CaCl2, sheet, +3% uniaxial strain in its plane, at right angles to a shortest lattice vector, other dimensions held; LDA; ionization potential (IP) 8.16 eV
Bi2Te2Se, atomically thin sheet; revPBE; ionization potential (IP) 5.27 eV
zirconium ditelluride (ZrTe2), atomically thin sheet, ε_biax = +3% in plane; r2SCAN; ionization potential (IP) 5.05 eV
BiSb5Te9, atomically thin sheet, uniaxially strained in-plane by +2%, normal to a shortest lattice vector, remaining dimensions unchanged; revPBE; ionization potential (IP) 5.04 eV
CuZn2I6, atomically thin sheet; r2SCAN; ionization potential (IP) 5.71 eV
ordered HfS1.5Se0.5, atomically thin sheet; PBE; ionization potential (IP) 6.05 eV
ZrMo2O8, sheet, +3.2% uniaxial strain in its plane, at right angles to a shortest lattice vector; PBEsol; ionization potential (IP) 8.78 eV
ordered Hf0.5Ti0.5S2, atomically thin sheet; revTPSS; ionization potential (IP) 6.17 eV
ordered BiSbTe1.5Se1.5, atomically thin sheet, ε_biax = +1.6% in plane; r²SCAN+D3(BJ); ionization potential (IP) 5.59 eV
gallium selenide (GaSe), atomically thin sheet; HSE06@PBE; ionization potential (IP) 6.32 eV
titanium diselenide (TiSe2), atomically thin sheet, in the HfSe2 lattice; r2SCAN; ionization potential (IP) 5.74 eV
ordered MoS0.5Se1.5, atomically thin sheet, ε_biax = -1.6% in plane; PBEsol (remark: doubtful); ionization potential (IP) 5.58 eV
PbZrBr6, atomically thin sheet, ε_biax = -1.5% in plane; r2SCAN; ionization potential (IP) 7.24 eV
ZnSnBr6, atomically thin sheet; PBE; ionization potential (IP) 7.17 eV
Sn2GeS6, atomically thin sheet; LDA; ionization potential (IP) 6.74 eV
InSbSeTe2, atomically thin sheet; PBEsol (remark: doubtful); ionization potential (IP) 5.35 eV